Calculated properties

1. reaction Ir(EtCp)(cod)* → Ir(cyclo[C(CHCH3)CHCHCHCH])(cod)* + H* on Ir(111) precovered with 5.6 CO per nm², 1.61 nm² cell, cod: 1,5-cyclooctadiene: rev-vdW-DF2 (remark: this method missed its lab check on clean surfaces' barriers; the barrier may be too high, as the path starts above the reactants' lowest state; any barrier to entering the layer is left out; only an estimate, as no saddle converged) E_TS relative to the gas-phase reactant -0.36 eV
2. B ingress at the Al-terminated (100) face of RuAl, 1.4 B atoms per nm², from the lowest-energy adsorption site to the lowest-energy subsurface site at depth ≤ 2.15 Å: rev-vdW-DF2 (remark: not checked against measurements; not the effective barrier, as the route passes a lower minimum that would trap the atom) energy of the saddle point relative to the starting site, without zero-point energy 0.69 eV
3. β-Si3N4(0001) with 6.0 OH and 6.0 NH per nm², one impact of a neutral 25 eV Ar atom, incident along the normal, on a line that passes 1.51 Å from H 1.1 Å above the top and 0.44 Å from H 0.5 Å above the top, slab at 0 K, depths below the host's highest atom, negative above it: r2SCAN molecular dynamics (remark: one trajectory, not a mean) projectile's kinetic energy 1.2 fs into the simulation 25.03 eV, projectile's kinetic energy 7.1 fs into the simulation 24.92 eV, projectile's kinetic energy 13 fs into the simulation 23.95 eV, projectile's kinetic energy 19 fs into the simulation 19.30 eV, projectile's kinetic energy 24.9 fs into the simulation 10.76 eV, projectile's kinetic energy 26.6 fs into the simulation 8.64 eV
4. a-Ga-Zn-O (cation ratio Ga:Zn = 1:2), O atom (bonded to 2 Ga and 1 Zn; 3.90 Å from the defect) at an O vacancy holding one H (charge -1; as H on metal; the missing O was bonded to 1 Ga and 2 Zn; nearest metals Zn at 1.3 Å, Zn at 2.0 Å, Ga at 2.7 Å, Ga at 3.2 Å and Ga at 3.4 Å): LAK on r2SCAN geometries (remark: such values missed their lab check; a learned potential made the glass; metals trap two of the electrons, and in HSE06 such forms are almost never as stable as charge +1) nuclear quadrupole coupling constant C_Q of ¹⁷O 4.69 MHz
5. gas-phase reaction MoO2(acac)2 + SiH3NHSiH3 → MoO(N(SiH3)2)(acac)2(OH), second reactant: a molecular model of an imide bridge; surface modeled: silicon nitride; acac: acetylacetonate: ωB97X-D3(BJ) Hirshfeld charge on Mo in the product 0.98 e
6. amorphous-phase Ti48Si12C40, generated by melt quenching: DFT (PBEsol) (remark: some light atoms bonded to each other; a learned potential made the glass) typical Si–Si nearest-neighbor distance 2.45 Å, typical Si→C NN distance 1.95 Å, typical Si→Ti NN distance 2.52 Å, typical C–C nearest-neighbor distance 1.98 Å, typical C→Ti NN distance 2.08 Å, typical Ti–Ti nearest-neighbor distance 2.78 Å
7. gaseous CoCl2(PMe3), name: dichloro(trimethylphosphine)cobalt: G0W0@ωB97X-D3(BJ)//ωB97X-D3(BJ) (remark: not checked against measurements) ionisation energy of occupied level 25, counted from the highest, degenerate levels grouped 14.9 eV, ionisation energy of occupied level 26, counted from the highest, degenerate levels grouped 15.1 eV, ionisation energy of occupied level 27, counted from the highest, degenerate levels grouped 15.2 eV, ionisation energy of occupied level 28, counted from the highest, degenerate levels grouped 15.9 eV, ionisation energy of occupied level 29, counted from the highest, degenerate levels grouped 15.9 eV, ionisation energy of occupied level 30, counted from the highest, degenerate levels grouped 16.3 eV
8. reaction Si2H6* → 2 SiH3* on Ru/Si-terminated CsCl-type RuSi(110) precovered with 6.2 CO per nm², 0.97 nm² of surface per periodic cell: harmonic transition-state theory on r2SCAN+rVV10//rev-vdW-DF2 (remark: the same calculation in rev-vdW-DF2 missed its lab check on clean surfaces' barriers; an adsorbate has partly split; an adsorbed state may be short-lived; it may split as it lands) log10 of the forward rate coefficient in s⁻¹ at 200 °C 5.0, log10 of the forward rate coefficient in s⁻¹ at 300 °C 6.4, log10 of the forward rate coefficient in s⁻¹ at 400 °C 7.3
9. dissociation of adsorbed Si2H6 into adsorbed SiH3SiH2 and H on F-covered, Si-terminated tetragonal MoSi2(112) (16.9 F nm⁻²), 1.24 nm² of surface per periodic cell: r2SCAN+rVV10//rev-vdW-DF2 (remark: not checked against measurements; the surface itself rearranges; the layer rearranges into a higher form than its reference, and a lower one may exist; the layer has a lower arrangement that the search missed; may include a further rebuilding of the surface) reaction energy E_rxn, non-interacting separate adsorbates 0.37 eV
10. a-Ga-Zn-O (cation ratio Ga:Zn = 1:1), Zn atom (bonded to 4 O; 2.98 Å from the defect) at interstitial H (charge -1; as a hydroxyl; nearest metals Zn at 2.4 Å, Zn at 2.5 Å, Ga at 2.6 Å, Zn at 2.7 Å and Ga at 2.9 Å): DFT (r2SCAN) (remark: such values missed their lab check; a learned potential made the glass; metals trap two of the electrons) ⁶⁷Zn C_Q 29.1 MHz, electric-field-gradient (EFG) asymmetry η 0.55
11. BAs in F-43m, interstitial Li at the B core of the 30° Shockley partial, Burgers vector 1/6⟨112⟩, line along ⟨110⟩, glide plane (111), core structure: glide set, with its core atoms paired along the line, one defect per 13.5 Å of line: HSE06 on r2SCAN geometries (remark: not checked against measurements) lowest-formation-energy charge state in the dislocation core, E_F at midgap 1 e, lowest-formation-energy charge state in the bulk crystal, E_F at midgap 1 e
12. am-InGaZnO4 with a surface OH concentration of 6.9 per nm², N atom (in C7H11NZr; bonded to 2 C and Zr, and to Ga of the surface) of the adsorbed product of the step O-H* + O-Zr(C5H5)(NMe2)2* → (O)2Zr(C5H5)(NMe2)* + HNMe2 (earlier: ZrCp(NMe2)3 binds at O-H and loses NMe2 as HNMe2), areal coverage of 0.86 per square nanometer: PBEsol ΔSCF on r2SCAN+rVV10 geometries (remark: its lab check passed, but had no case like this; one small patch, and a learned potential made the glass; the surface is metastable, as it has a lower form; the product may have lower forms) N 1s binding energy (referenced to the vacuum level of the adsorbate-free surface, calibrated to one measured line) 404.06 eV
13. B2H6* on bixbyite Y2O3(111) fluorinated with 3.1 bridging F per nm², associative (non-dissociative) adsorption at 0.52 nm⁻²: HSE06-D3//r2SCAN+rVV10 (remark: not checked against measurements; at best metastable, as a reacted form is lower in r2SCAN+rVV10) adsorption energy, negative when adsorption is favourable -0.61 eV
14. AlN (10-10) bearing one NH2 on every topmost Al atom and one H on every topmost N atom, recoil ejection of Al(NH2) from the surface, 17.25 eV center-of-mass recoil of Al(NH2) along the outward normal, with its Al atom 2.49 Å below the highest atom and 3 Al-N bonds to the substrate, cell area 0.93 nm², T = 0 K, one trajectory: r2SCAN molecular dynamics maximum attractive force on the departing Al(NH2) 6.46 eV/Å, outward normal displacement Δz of Al(NH2) at the force maximum 1.04 Å, emission angle θ with respect to the surface normal as the Al(NH2) comes clear 25 deg, lateral center-of-mass kinetic energy of Al(NH2) upon detachment from the surface 0.46 eV, KE_rot + KE_vib of Al(NH2) as it clears the surface 0.20 eV, slab KE as the Al(NH2) fragment clears the surface 3.06 eV
15. a regular O atom (as a self-trapping site) near the interface of amorphous HfO2 on amorphous SiO2, 0.6 Å into the amorphous HfO2 from interface 2, at a site bonded to 1 Hf + 1 Si: hybrid DFT (HSE06) (remark: one site in one model; the glass itself may hold the carrier; this method missed its lab check; includes rebonding) energy of the vertical +1 → 0 charge transition level measured from the valence band edge of amorphous HfO2 1.79 eV, Franck-Condon shift in the final state of the +1 → 0 charge transition 1.58 eV, ΔQ between the relaxed geometries of charge states +1 and 0 8.0 amu^½ Å
16. reaction SiI3OC(CH3)(CHC(CH3)(O))* → SiI2OC(CH3)(CHC(CH3)(O))* + I* on Ni/Si-terminated NiSi(010) (axes b < a < c): optB88-vdW//rev-vdW-DF2 (remark: not checked against measurements; a lower, chelated state may have been missed) reaction energy E_rxn, non-interacting separate adsorbates -1.46 eV